Calculations on a C atom (bonded to 3 H and C) of intact adsorbed EtOH on ZnO(10-10) (wurtzite), fluorinated, 11.9 F per square nanometre (coverage 0.75 per nm²) with r2SCAN ΔSCF on r2SCAN+rVV10 geometries (remark: its lab check passed, but had no case like this; the surface is metastable, as it has a lower form) yield an E_B(C 1s) (adsorbate-free surface E_vac = 0, calibrated to one experimental line) of 290.83 eV. With harmonic transition-state theory on RPBE//rev-vdW-DF2, we obtain for the elementary step SiH3N(CH3)2* → N(CH3)2* + SiH3* on the Si-terminated tetragonal MoSi2(112) slab bearing 16.9 additional Si adatoms per nm² (1.24 nm² cell) (remark: the layer has a lower arrangement that the search missed; the surface itself rearranges; the layer rearranges into a lower form than its reference; may be too fast, as any rise to the separated fragments isn't counted) a common logarithm of the reaction probability per molecule striking the surface from the gas at 300 °C of -8.4. Calculations on non-polar orthorhombic (Pbcn) HfO2 with Lu on 6.25% of the cation sites and compensating vacancies on 1.56% of the O sites (clamped to the polar phase's (001) plane at -2% biaxial strain, in its own lowest orientation, one quasi-random Hf30Lu2O63 cell) with r2SCAN+rVV10 yield an effective coordination number of lutetium of 5.4, an average bond length of Lu of 2.180 Å, an effective coordination number of hafnium of 5.7, an average bond length of Hf of 2.073 Å, an effective coordination number of oxygen of 2.9 and an average bond length of O of 2.078 Å. Calculations on interstitial N paired with Al substituting for Ru in ruthenium [P63/mmc, hexagonal] (96-site supercell) with PBEsol on rescaled r2SCAN geometries (remark: not checked against measurements; the interaction reaches far, so further shells and periodic images may matter; only an order of magnitude, with no vibrational entropy) yield an equilibrium log₁₀[c_pair/(c_1 c_2)] in dilute solution at 100 °C (c_1 and c_2 for unpaired atoms, all concentrations per host atom) of 6.1 and an equilibrium log₁₀[c_pair/(c_1 c_2)] in dilute solution at 400 °C (c_1 and c_2 for unpaired atoms, all concentrations per host atom) of 3.8.